First-principles data

PtTi<sub>2</sub>Te<sub>6</sub> (space group #162)
functional: r2SCAN+rVV10
electron occupation of the 5d subshell per platinum atom: 8.9
band center ε_5d − E<sub>F</sub> of occupied Pt states: -4.42 eV
electron occupation of the 3d subshell per titanium atom: 2.8
band center ε_3d − E<sub>F</sub> of occupied Ti states: -2.65 eV
electron occupation of the 5s subshell per tellurium atom: 1.9
band center ε_5s − E<sub>F</sub> of occupied Te states: -11.65 eV

SrLa<sub>2</sub>Au<sub>3</sub> (space group #65)
functional: DFT-r2SCAN
modulus of rigidity: 20.5 GPa
modulus of elasticity: 55.3 GPa
Poisson's ratio (μ): 0.35
theoretical density: 9.78 g/cc
bulk modulus: 60.6 GPa
universal anisotropy: 0.11

Ba<sub>2</sub>H<sub>2</sub>BrCl (space group #99)
functional: DFT-r2SCAN
zz component of the H electric-field-gradient tensor in its principal axis system: -0.013 ×10²¹ V/m²
asymmetry parameter of the electric field gradient at H: 0.27
H quadrupolar coupling constant C<sub>Q</sub> (absolute value): 0.0009 MHz
highest pure quadrupole resonance frequency of hydrogen: 0.0007 MHz
zz component of the Br electric-field-gradient tensor in its principal axis system: -1.36 ×10²¹ V/m²
asymmetry parameter of the electric field gradient at Br: 0.00

C<sub>6</sub>H<sub>5</sub>NO<sub>4</sub>S (space group #14)
functional: r2SCAN+rVV10
shortest H–O distance: 1.01 Å
shortest C–H distance: 1.08 Å
shortest C–O distance: 1.23 Å
shortest O–N distance: 1.24 Å
smallest carbon–carbon separation d<sub>min</sub>: 1.38 Å
shortest C–S distance: 1.70 Å

KNiRuBr<sub>6</sub> (space group #149)
functional: r2SCAN+U+rVV10
magnetization M: 0.00 Bohr magnetons per atom

TlCuF3 (space group I4/mcm)
functional: DFT-r2SCAN
magnitude of m<sub>s</sub>(Cu) with SOC: 0.72 Bohr magnetons

Ba<sub>3</sub>InNb<sub>2</sub>O<sub>9</sub> (space group #164)
functional: DFT-r2SCAN
density of electronic states at ε<sub>F</sub>: 0.19 per eV per atom

hR24-tungsten triboride
functional: DFT-r2SCAN
R at λ = 450 nm: 44 %
R at λ = 550 nm: 41 %
R at λ = 633 nm: 41 %
R at λ = 650 nm: 40 %